Simulation summary

With B2GP-PLYP-D3(BJ)//ωB97X-D3(BJ), we obtain for the gas-phase dissociative ionization e⁻ + ZnEt(nPr) → ZnEt + nPr⁺ (rearranged) + 2 e⁻ (remark: not checked against measurements) a thermochemical threshold energy at 0 K of 9.97 eV.
Calculations on the gas-phase ion-pair formation e⁻ + GaCl(NEtMe) → GaCl⁻ + NEtMe⁺ (rearranged) + e⁻ with CCSD(T)//ωB97X-D3(BJ) (remark: not checked against measurements) yield a thermochemical threshold energy at 0 K of 5.93 eV.
With r2SCAN-D4//ωB97X-D3(BJ), we obtain for the gas-phase dissociative electron attachment e⁻ + CoCl2(NCMe) → CoCl(NCMe) + Cl⁻ (NCMe: acetonitrile) (remark: not checked against measurements) a thermochemical threshold energy at 0 K of -0.14 eV.
With PBE0-D3(BJ)//ωB97X-D3(BJ), we obtain for the gas-phase ion-pair formation e⁻ + Si(NMe2)3(OMe) → Si(NMe2)3⁺ + OCH3⁻ + e⁻ (remark: not checked against measurements) a thermochemical threshold energy at 0 K of 8.48 eV.
With CCSD(T)//ωB97X-D3(BJ), we obtain for the gas-phase dissociative electron attachment e⁻ + InH3(NMe3) → InH2(NMe3) + H⁻ (remark: not checked against measurements) a thermochemical threshold energy at 0 K of 2.47 eV.
Calculations on the gas-phase dissociative ionization e⁻ + CoCl2(PMe3) → CoCl(PMe3) + Cl⁺ + 2 e⁻ with ωB97M-V//ωB97X-D3(BJ) (remark: not checked against measurements) yield a thermochemical threshold energy at 0 K of 16.56 eV.
Calculations on electron-impact cracking of SF₃Br gas to SF₂Br⁺ + F + 2e⁻ with PBE0-D3(BJ)//ωB97X-D3(BJ) (remark: not checked against measurements) yield a thermochemical threshold energy at 0 K of 11.70 eV.
Calculations on Cl atom elimination from TiFCl₂ upon gas-phase electron capture to leave the TiFCl⁻ anion with r2SCAN-D4//ωB97X-D3(BJ) (remark: not checked against measurements; a ground state's spin is unsure) yield a thermochemical threshold energy at 0 K of 3.83 eV.
With r2SCAN-D4//ωB97X-D3(BJ), we obtain for dissociative electron ionisation of an isolated TaO₂F molecule giving neutral TaO₂, F⁺ and 2 outgoing electrons (remark: not checked against measurements) a thermochemical threshold energy at 0 K of 23.50 eV.
Calculations on the gas-phase ion-pair formation e⁻ + Y(SH)3 → Y(SH)2⁺ + SH⁻ + e⁻ with ωB97M-V//ωB97X-D3(BJ) (remark: not checked against measurements) yield a thermochemical threshold energy at 0 K of 8.05 eV.
With CCSD(T)//ωB97X-D3(BJ), we obtain for dissociative electron capture by gaseous SiH₃Cl to give SiH₂Cl + H⁻ (remark: not checked against measurements) a thermochemical threshold energy at 0 K of 3.18 eV.
With ωB97M-V//ωB97X-D3(BJ), we obtain for the gas-phase dissociative ionization e⁻ + ZrCp2Me2 → ZrCpMe2⁺ + Cp + 2 e⁻ (remark: not checked against measurements) a thermochemical threshold energy at 0 K of 10.28 eV.
Calculations on the gas-phase dissociative electron attachment e⁻ + SiF3(dmae) → SiF3⁻ + dmae (dmae: 2-dimethylaminoethoxo) with r2SCAN-D4//ωB97X-D3(BJ) (remark: not checked against measurements) yield a thermochemical threshold energy at 0 K of 2.92 eV.
Calculations on electron-impact cracking of GeH₂F gas to GeHF⁺ + H + 2e⁻ with B2GP-PLYP-D3(BJ)//ωB97X-D3(BJ) (remark: not checked against measurements) yield a thermochemical threshold energy at 0 K of 11.49 eV.
Calculations on the gas-phase dissociative electron attachment e⁻ + TeMe(NHMe) → TeMe⁻ + NHMe with PBE0-D3(BJ)//ωB97X-D3(BJ) (remark: not checked against measurements) yield a thermochemical threshold energy at 0 K of 0.26 eV.
With ωB97M-V//ωB97X-D3(BJ), we obtain for the gas-phase dissociative electron attachment e⁻ + GeCpMe3 → GeCpMe2⁻ (rearranged) + CH3 (remark: not checked against measurements) a thermochemical threshold energy at 0 K of 1.64 eV.
Calculations on dissociative electron ionisation of an isolated MoHCl₄ molecule giving neutral MoHCl₃, Cl⁺ and 2 outgoing electrons with PBE0-D3(BJ)//ωB97X-D3(BJ) (remark: not checked against measurements) yield a thermochemical threshold energy at 0 K of 15.31 eV.
With B2GP-PLYP-D3(BJ)//ωB97X-D3(BJ), we obtain for the gas-phase ion-pair formation e⁻ + RhCp(PF3) → RhCp⁺ + PF3⁻ + e⁻ (remark: not checked against measurements; a ground state's spin is unsure) a thermochemical threshold energy at 0 K of 9.06 eV.
Calculations on the gas-phase dissociative ionization e⁻ + TaF4(NHtBu) → TaF4 + NHtBu⁺ (rearranged) + 2 e⁻ with B2GP-PLYP-D3(BJ)//ωB97X-D3(BJ) (remark: not checked against measurements) yield a thermochemical threshold energy at 0 K of 9.10 eV.
With CCSD(T)//ωB97X-D3(BJ), we obtain for the gas-phase dissociative electron attachment e⁻ + GaMe3(OH2) → GaMe2(OH2) + CH3⁻ (remark: not checked against measurements) a thermochemical threshold energy at 0 K of 3.31 eV.
With B2GP-PLYP-D3(BJ)//ωB97X-D3(BJ), we obtain for the gas-phase dissociative ionization e⁻ + SnEtCl3 → SnEtCl2 + Cl⁺ + 2 e⁻ (remark: not checked against measurements) a thermochemical threshold energy at 0 K of 16.57 eV.
With r2SCAN-D4//ωB97X-D3(BJ), we obtain for the electron-induced breakup of a free AlCl₂(OCH₂CF₃) molecule into structurally rearranged AlCl(OCH₂CF₃)⁺, a neutral chlorine atom and 2 outgoing electrons (remark: not checked against measurements) a thermochemical threshold energy at 0 K of 11.69 eV.
With r2SCAN-D4//ωB97X-D3(BJ), we obtain for gas-phase dissociative attachment (e + In(NCO) → NCO + In⁻) (remark: not checked against measurements; an atom's spin-orbit lowering may be too small) a thermochemical threshold energy at 0 K of 3.65 eV.
Calculations on the gas-phase dissociative ionization e⁻ + ZnMe(StBu) → ZnMe + StBu⁺ (rearranged) + 2 e⁻ with B2GP-PLYP-D3(BJ)//ωB97X-D3(BJ) (remark: not checked against measurements) yield a thermochemical threshold energy at 0 K of 9.82 eV.
Calculations on the gas-phase dissociative ionization e⁻ + GaMe(Me-amd) → Ga(Me-amd)⁺ + CH3 + 2 e⁻ (Me-amd: N,N'-dimethylacetamidinato) with PBE0-D3(BJ)//ωB97X-D3(BJ) (remark: not checked against measurements) yield a thermochemical threshold energy at 0 K of 8.52 eV.
With PBE0-D3(BJ)//ωB97X-D3(BJ), we obtain for the gas-phase dissociative electron attachment e⁻ + CCl2BrI → CClBrI⁻ + Cl (remark: not checked against measurements) a thermochemical threshold energy at 0 K of 0.64 eV.
Calculations on the gas-phase dissociative ionization e⁻ + ScH(OMe)2 → ScH(OMe) + OCH3⁺ (rearranged) + 2 e⁻ with PBE0-D3(BJ)//ωB97X-D3(BJ) (remark: not checked against measurements) yield a thermochemical threshold energy at 0 K of 12.20 eV.
Calculations on dissociative electron ionisation of an isolated RuOBr molecule giving neutral RuBr, O⁺ and 2 outgoing electrons with r2SCAN-D4//ωB97X-D3(BJ) (remark: not checked against measurements; a ground state's spin is unsure) yield a thermochemical threshold energy at 0 K of 18.84 eV.
Calculations on the gas-phase dissociative electron attachment e⁻ + PhSH → C6H5S (SMILES [S]c1ccccc1) + H⁻ (parent molecule: benzenethiol) with CCSD(T)//ωB97X-D3(BJ) (remark: not checked against measurements) yield a thermochemical threshold energy at 0 K of 2.69 eV.
With r2SCAN-D4//ωB97X-D3(BJ), we obtain for the polar dissociation of an isolated AlH₃(C₂H₄) molecule to AlH₃⁻ and C₂H₄⁺ by electron impact (remark: not checked against measurements) a thermochemical threshold energy at 0 K of 10.11 eV.
Calculations on the gas-phase dissociative electron attachment e⁻ + tmeda → (CH3)2NCHCH2N(CH3)2 + H⁻ (parent molecule: tetramethylethylenediamine) with B2GP-PLYP-D3(BJ)//ωB97X-D3(BJ) (remark: not checked against measurements) yield a thermochemical threshold energy at 0 K of 3.18 eV.
With ωB97M-V//ωB97X-D3(BJ), we obtain for the gas-phase ion-pair formation e⁻ + BiI3 → BiI2⁺ + I⁻ + e⁻ (remark: not checked against measurements) a thermochemical threshold energy at 0 K of 6.70 eV.